First-principles data

interstitial B at the Σ9 (114)[1-10] symmetric tilt grain boundary in bcc Mo, one B atom per 0.21 nm² of boundary, pulled along its normal at 0 K with the lateral lattice held, 36-site bicrystal 4.5 Å across at its narrowest with boundaries 14 Å apart; r²SCAN; mean lateral stress (at the highest normal stress, tension positive): 24.2 GPa; shear stress on the boundary plane (at the highest normal stress): 0.0 GPa
Σ5 (210)[001] symmetric tilt grain boundary in fcc Cu, pulled along its normal at 0 K with the lateral lattice held, 30-site bicrystal 3.6 Å across at its narrowest with boundaries 12 Å apart, 450 eV cutoff; r²SCAN; mean lateral stress (at the highest normal stress, tension positive): 13.2 GPa; shear stress on the boundary plane (at the highest normal stress): 0.0 GPa
Ni substituting for W at the Σ7 (321)[-111] symmetric tilt grain boundary in bcc W, one Ni atom per 0.38 nm² of boundary, pulled along its normal at 0 K with the lateral lattice held, 60-site bicrystal 5.5 Å across at its narrowest with boundaries 13 Å apart; r²SCAN; mean lateral stress (at the highest normal stress, tension positive): 19.1 GPa; shear stress on the boundary plane (at the highest normal stress): 0.0 GPa